[HSE06] Cu1 Rh4 Sb3 Sr2 in P-4m2, no. 115, neutral missing Rh atom (v_{Rh}) (site 3 of 3), 30-atom supercell: density of electronic states g(E) within roughly 0.4 eV on either side of the Fermi level = 0.477 states/eV per atom
[HSEsol] rutile-type IrO2: density of electronic states g(E) within roughly 0.4 eV on either side of the Fermi level = 0.360 states/eV per atom
[r²SCAN] Ga1 N1 Ti2 in P63/mmc, no. 194, Ni substituting for Ga (Ni_{Ga}), 1/8 substitution: density of electronic states g(E) within roughly 0.4 eV on either side of the Fermi level = 0.427 states/eV per atom
[r²SCAN] PdSe2 in Pa-3, Bi substituting for Pd, 1 in 8: density of electronic states g(E) within roughly 0.4 eV on either side of the Fermi level = 0.516 states/eV per atom
[r2SCAN+D3(BJ)-ATM] Se1 Ta2 in P4/nmm, no. 129, Pt substituting for Ta (Pt_{Ta}) (13-fold site), 1/16 substitution: density of electronic states g(E) within roughly 0.4 eV on either side of the Fermi level = 0.472 states/eV per atom
[r2SCAN+SOC] Co1 Ru1 Si3 V1 in R3m, no. 160, Pd substituting for Ru (Pd_{Ru}), 1/4 substitution: density of electronic states g(E) within roughly 0.4 eV on either side of the Fermi level = 0.564 states/eV per atom
[r2SCAN+SOC] Br8 Nb3, W substituting for Nb (W_{Nb}) in a sheet, 1/9 substitution (remark: doubtful: the average over energy may be far from the value at the Fermi level itself, and can even change the other way): density of electronic states g(E) within roughly 0.4 eV on either side of the Fermi level = 0.218 states/eV per atom
[r²SCAN] Nb2CN in Cmc21, neutral C-on-N antisite, 32-atom cell: density of electronic states g(E) within roughly 0.4 eV on either side of the Fermi level = 0.542 states/eV per atom
[HSE06] Ti2Cu3Al3 in Pmmm, neutral Ti-on-Al antisite (site 1 of 3), 32-atom cell (remark: doubtful: the average over energy may be far from the value at the Fermi level itself, and can even change the other way): density of electronic states g(E) within roughly 0.4 eV on either side of the Fermi level = 0.539 states/eV per atom
[MN15-L] Al3 Cu1 Ni1 Ru1 in P3m1, no. 156, neutral antisite Ni on the Ru sublattice (Ni_{Ru}), 36-atom supercell: density of electronic states g(E) within roughly 0.4 eV on either side of the Fermi level = 0.390 states/eV per atom
[r2SCAN+SOC] Mo1 Nb14 Rh1 in P4/mmm, no. 123, Ta substituting for Nb (Ta_{Nb}) (site 1 of 5), 1/28 substitution: density of electronic states g(E) within roughly 0.4 eV on either side of the Fermi level = 1.017 states/eV per atom
[HSE06] Pd2Au5Ag in Pbam, neutral Au vacancy (site 2 of 3), 32-atom cell: density of electronic states g(E) within roughly 0.4 eV on either side of the Fermi level = 0.241 states/eV per atom
[r²SCAN] Ga3 Pt1 Zr2 in P63/mmc, no. 194, neutral missing Pt atom (v_{Pt}), 36-atom supercell: density of electronic states g(E) within roughly 0.4 eV on either side of the Fermi level = 0.742 states/eV per atom
[PBEsol] Mg1 O10 V4 in Amm2, no. 38, Ti substituting for vanadium (Ti_{V}) (9-fold site), 1/12 substitution: density of electronic states g(E) within roughly 0.4 eV on either side of the Fermi level = 0.214 states/eV per atom, spin polarisation in the vicinity of the Fermi level = 76.71 %, cell spin magnetic moment = 5 μB, largest local magnetic moment (spin contribution) = 0.525 μB
[HISS] C5 Nb2 Si2 Zr1 in P3m1, no. 156, P substituting for C (P_{C}) (next to 3 Nb and 1 Si), 1/20 substitution: density of electronic states g(E) within roughly 0.4 eV on either side of the Fermi level = 0.166 states/eV per atom
[HSE06] LaIrGa3 in Fmm2: density of electronic states g(E) within roughly 0.4 eV on either side of the Fermi level = 0.464 states/eV per atom